First-principles data

Formula	System	Functional	Remark	Result
atomic Cl adsorbed on bare monoclinic HfO2(001)	coverage 0.95 per nm²	HSE06-D3//r2SCAN+rVV10	not checked against measurements; the surface is metastable, as it has a lower form; a bond of the surface opens	E$_{ads}$ (negative for stable adsorption) -2.25 eV; E$_{ads}$ (vs. ½ Cl$_2$) -0.94 eV
low-density non-crystalline InGaZnO$_4$ (mass density 5.53 g/cm³)	In atom (bonded to 6 O at 2.10 to 2.61 Å), defect-free, melt-quenched sample 5	r2SCAN with semicore states	such values missed their lab check, which had only other elements; a learned potential made the glass; the sign means little, as η is near 1	¹¹⁵In quadrupole coupling C_Q (eQV_zz/h) 156 MHz
clean strained Si(001)-(2×1), ε$_∥$ = +3.0%	reaction PH3(g) → PH2* + H* (dissociative adsorption) at the two atoms of one dimer (bare Si and bare Si), 2.51 nm² slab cell	r2SCAN+rVV10	-	zero-point correction to E$_a$ from the adsorbed state -0.10 eV; change in the transition-state energy on including ZPE, versus separated reactants 0.00 eV; ZPE shift of the initial-state adsorption energy (before reaction) 0.10 eV; ZPE contribution to the overall reaction energy, from the separated reactants to the product 0.06 eV
dried amorphous SiO2, with strained, exposed Si and 1.4 free OH per nm²	reaction HfCp(NMe2)3 → Hf(C5H5)(NMe2)2* + NMe2* (opening one of the surface's Si-O bonds; HfCp(NMe2)3 = (cyclopentadienyl)tris(dimethylamido)hafnium), 1.45 nm² cell, gas at 10 Pa	transition-state theory on optB88-vdW//r2SCAN+rVV10	r2SCAN+rVV10 missed its lab check on sticking probabilities; a lower path may exist; an unconfirmed saddle; one patch of a glass that a learned potential made; the adsorbed molecule has a nearly broken bond; the slab has a lower form; with estimated vibrations	E$_a$(from adsorbed state, 250 °C) in the Arrhenius rate law 1.18 eV; log10 of the rate constant from the adsorbed state in s⁻¹ at 250 °C 5.3
the reaction RuCp2* → Ru(cyclo[CCHCHCHCH])(Cp)* + H* on Ru(0001)	-	harmonic transition-state theory on r2SCAN+rVV10//rev-vdW-DF2	the same calculation in rev-vdW-DF2 missed its lab check on barriers	200 °C forward rate constant, log10(k/s⁻¹) 10.9; 300 °C forward rate constant, log10(k/s⁻¹) 11.2; 400 °C forward rate constant, log10(k/s⁻¹) 11.4; log10 of the reverse reaction rate per site in s⁻¹ at unit coverages and 300 °C -11.7; log10 γ at 300 °C, γ = reaction probability per gas-surface collision 0.0
InMe3 adsorbed on hydroxylated anatase TiO2(001), with 4.7 terminal OH per nm²	coverage 0.78 per nm², intact	rev-vdW-DF2//r2SCAN+rVV10	not checked against measurements; the real surface's reconstruction is left out	E$_{ads}$ (negative for stable adsorption) -0.77 eV
Mo(110) surface with a 1/2 ML (2×1) oxygen overlayer in threefold sites	surface O atom (bonded to 3 Mo, and to Si of the adsorbate; 0.3 Å above the adsorbate-free surface's top heavy atom) beside reacted SiH3(NiPr2) (split into C6H16NSi (on O) and H (on Mo)), adsorbate coverage of 0.89 per nm²	PBEsol ΔSCF on r2SCAN+rVV10 geometries	its lab check passed, but had no case like this; other products may be lower	BE(O 1s) relative to the Fermi edge with single-line experimental calibration 531.62 eV
amorphous Si$_3$N$_4$ surface with 4.3 NH$_2$ nm⁻² and 4.3 NH nm⁻²	reaction MeSO3H → CH3SO3* + H* (MeSO3H = methanesulfonic acid), lateral cell area 1.16 nm², under 10 Pa of gas	transition-state theory on optB88-vdW//r2SCAN+rVV10	r2SCAN+rVV10 missed its lab check on sticking probabilities; its edge-sharing tetrahedra may be unusually reactive; no saddle was found; one patch of a glass that a learned potential made; the slab has a lower form	log10 of the forward turnover frequency in s⁻¹ at 250 °C, neglecting the reverse reaction 4.4
MoOBr⁻ formation by gas-phase elimination of atomic O from MoO$_2$Br⁻	-	ωB97M-V//ωB97X-D3(BJ)	not checked against measurements; a ground state's spin is unsure	E$_{diss}$ at 0 K 7.14 eV